Calculated properties

When the hexagonal PtSb(10-11)/tetragonal InGaSb2(001) [zincblende (100)] interface is calculated with r²SCAN+rVV10 (remark: this method failed a lab check: work of separation), the separation work is 1.72 J/m^2.

When Amm2 BaTiO3(100) on Pnnm Bi2O2S(011) is calculated with r²SCAN+rVV10 with HSE06 band edges, the VBO (BaTiO3 − Bi2O2S) is -1.02 eV.

We ran r²SCAN on crystalline Ru deposited on amorphous Al2O3 (remark: a learned potential made the glass) and found that its Φm of the separated electrode is 4.978 eV and its unrelaxed Wad is 1.302 J/m^2.

We ran HSE on a cubic InAs(100)/tetragonal CuAlTe2(001) stack, fit 2 (remark: not checked against measurements) and found that its VBO (InAs − CuAlTe2) is -0.40 eV and its CBO (InAs − CuAlTe2) is -2.22 eV.

When the tetragonal Fe2B(101)/orthorhombic MgSiN2(100) interface is calculated with r²SCAN+rVV10, the minimum interfacial distance is 1.96 Å and the interface dipole potential is 0.47 eV.

We ran HSE06 + SOC on GaSb/Al0.375Ga0.625Sb on GaSb(001) and found that its CBO (Al0.375Ga0.625Sb − GaSb) is 0.303 eV, its VBO (GaSb − Al0.375Ga0.625Sb) is 0.166 eV, its calculated band gap Eg of GaSb is 0.589 eV and its calculated band gap Eg of Al0.375Ga0.625Sb is 1.058 eV.

We ran r²SCAN on the GaN(10-10)–W5Si3 interface and found that its interfacial energy is 1.82 J/m^2.

When the orthorhombic NiSi(001)/tetragonal HfO2(001) interface is calculated with r²SCAN+rVV10, the minimum interfacial distance is 1.70 Å and the interface dipole potential is -0.30 eV.